* IrB (iridium monoboride) (space group P-6m2), (11-21) surface plane: r2SCAN E<sub>surf</sub> 1.93 J/m^2
* (11-20) ordered Mg<sub>0.2</sub>Hg<sub>0.8</sub>Te surface (space group P3m1): r²SCAN+rVV10 E<sub>surf</sub> 0.26 J/m^2